Calculated properties

[r2SCAN on r2SCAN+rVV10 geometries] O(2×2)/Ru(0001) surface with hcp-site O at 1/4 ML coverage, surface Ru atom (bonded to 9 Ru, and to F of the adsorbate; 1.2 Å below the adsorbate-free surface's top heavy atom) beside adsorbed atomic F, at a coverage of 0.99/nm²: Bader charge of Ru (ground state) = 0.32 e, Bader charge of Ru (with the core hole, counting its charge) = 0.00 e
[r2SCAN] AlNi (No. 221), compressed along the [110] axis, cell otherwise free to relax: strain energy (at 0.8% compressive strain) = 0.5 meV/atom, strain energy (at 2% compressive strain) = 3.2 meV/atom, strain energy (at 4% compressive strain) = 12.7 meV/atom, strain energy (at 6% compressive strain) = 28.1 meV/atom, strain energy (at 8% compressive strain) = 48.6 meV/atom, strain energy (at 10% compressive strain) = 72.6 meV/atom
[one-shot HSE06 on r2SCAN+rVV10 orbitals and geometries] a free-standing (100) film of 6 cation layers cut from brookite (Pbca) TiO2, indexed on a 9.2 × 5.4 × 5.1 Å cell, with 1 HF taken up on each face per 28 Å² cell (remark: not checked against measurements; sensitive to the arrangement of H; one-shot gaps come out too wide in this compound; the k-mesh can miss a band edge): electron affinity (from the bulk band edge, mean of both faces) = 4.64 eV
[DD-RSH-CAM] tetragonal ZrO2, Co_{i} (remark: a lower state may be missing; a further charge may be stable; the carriers may be the host's own; a charge may not be stable; this method missed its lab check): highest stable charge = 7 e
[PBE0-D3(BJ)/SMD//B3LYP-D4] aqueous cleavage of the B-O bond of B(OH)2-OSi(OH)3 (a cluster model of borosilicate glass) by HF with acetic acid, explicit solvation by 3 extra waters, 1 molar etchant in preassociated form, associative channel (remark: this method missed its lab check): Gibbs energy barrier at 25 °C (largest rise from the reactants or any minimum reached first) = 40.6 kJ/mol, log10 of the Eyring rate per bond in s⁻¹ (25 °C, 1 mol/L of preassociated etchant) = 5.7
[transition-state theory on ωB97M-V//r2SCAN+rVV10] amorphous Si3N4 with 4.3×10¹⁴ cm⁻² NH2 and 4.3×10¹⁴ cm⁻² NH, reaction N-H* + SiMe3(NHSiMe3) → N-SiMe3* + SiMe3(NH2) (SiMe3(NHSiMe3) = hexamethyldisilazane), at a gas pressure of 10 Pa, in a 1.16 nm² simulation cell (remark: r2SCAN+rVV10 missed its lab check on sticking probabilities; its edge-sharing tetrahedra may be unusually reactive; one patch of a glass that a learned potential made; the slab has a lower form): log10 of the net rate per site in s⁻¹, ignoring competing reactions (150 °C) = -13.5, log10 of the net rate per site in s⁻¹, ignoring competing reactions (250 °C) = -11.3, log10 of the net rate per site in s⁻¹, ignoring competing reactions (350 °C) = -9.8, log10 of the net rate per site in s⁻¹, ignoring competing reactions (450 °C) = -8.7
[HSE06] Al5Y3O12 garnet, Sn_{Al}, substitutional site 16a, coordination number 6 with O ligands, mean bond length at the site 1.92 Å: distance from the Sn atom to its nearest neighbour, O (charge +1) = 2.02 Å, displacement of the Sn atom from the lattice site (charge +1) = 0.00 Å, distance from the Sn atom to its nearest neighbour, O (charge -1) = 2.30 Å, displacement of the Sn atom from the lattice site (charge -1) = 0.01 Å
[r2SCAN+rVV10//rev-vdW-DF2] formation of Ni(CH2CHCH2)* and cyclo[CCHCHCHCH]* from Ni(cyclo[CCHCHCHCH])(CH2CHCH2)* on the NiSi2(111) surface terminated by Si atoms (remark: the same calculation in rev-vdW-DF2 missed its lab check; the barrier may be far too high, as the path may not begin at the reactant's lowest pose): activation barrier from the adsorbed reactant = 0.77 eV